Calculated properties

Task: estimate the r2SCAN result for a neutral Ga-on-Sb antisite (site 1 of 2) in Ga8N3P3Sb2 [Pm] (32-atom cell).
Answer: average nearest-neighbor outward relaxation at the defect site -0.126 Å and maximum host-atom displacement Δr_max 0.192 Å

Q: What does r2SCAN give for V(O)^0 (2-fold site) in monoclinic anhydrous magnesium oxalate (MgC2O4) [#14] (28-site supercell)?
A: The average nearest-neighbor outward relaxation at the defect site is -0.165 Å and the maximum host-atom displacement Δr_max is 0.190 Å.

Q: What does r2SCAN give for V(N)^0 (site 3 of 3) in rhombohedral B5N3P2 [#160] (40-site supercell)?
A: The average nearest-neighbor outward relaxation at the defect site is -0.393 Å and the maximum host-atom displacement Δr_max is 1.593 Å.

Task: estimate the PBEsol result for a neutral Te-on-Hg antisite (site 3 of 3) in MgCd3Hg3Te7 [Cm] (42-atom cell).
Answer: average nearest-neighbor outward relaxation at the defect site 0.182 Å and maximum host-atom displacement Δr_max 0.328 Å

Task: estimate the r2SCAN+rVV10 result for V(Ge)^0 (3-fold site) in triclinic Ge2SbSe3 [#2] (36-site supercell).
Answer: average nearest-neighbor outward relaxation at the defect site 0.033 Å and maximum host-atom displacement Δr_max 0.312 Å

Task: estimate the HSE06 result for V(O)^0 (site 3 of 6) in rhombohedral ScZn3GaO6 [#160] (33-site supercell).
Answer: average nearest-neighbor outward relaxation at the defect site -0.114 Å and maximum host-atom displacement Δr_max 0.237 Å

Q: What does r2SCAN give for a neutral Sr-on-Al antisite (site 1 of 3) in Sr2Zn3InAl4 [P-4m2] (30-atom cell)?
A: The average nearest-neighbor outward relaxation at the defect site is 0.269 Å and the maximum host-atom displacement Δr_max is 0.285 Å.

Q: What does r2SCAN give for V(F)^0 in rhombohedral LiF2H [#166] (32-site supercell)?
A: The average nearest-neighbor outward relaxation at the defect site is -0.548 Å and the maximum host-atom displacement Δr_max is 0.548 Å.

Q: What does r2SCAN give for V(Ti)^0 (11-fold site) in trigonal Ti2Si [#157] (27-site supercell)?
A: The average nearest-neighbor outward relaxation at the defect site is -0.023 Å and the maximum host-atom displacement Δr_max is 0.178 Å.

Task: estimate the r2SCAN result for V(Ca)^0 in trigonal Ca2Pd9Sb4 [#164] (45-site supercell).
Answer: average nearest-neighbor outward relaxation at the defect site -0.261 Å and maximum host-atom displacement Δr_max 2.727 Å

Task: estimate the r2SCAN result for V(Si)^0 (site 7 of 11) in monoclinic Ge5Si11 [#8] (32-site supercell).
Answer: average nearest-neighbor outward relaxation at the defect site -0.116 Å and maximum host-atom displacement Δr_max 0.320 Å

Task: estimate the r2SCAN result for a neutral C-on-N antisite (site 2 of 5) in Nb6WC2N5 [P1] (28-atom cell).
Answer: average nearest-neighbor outward relaxation at the defect site -0.003 Å and maximum host-atom displacement Δr_max 0.012 Å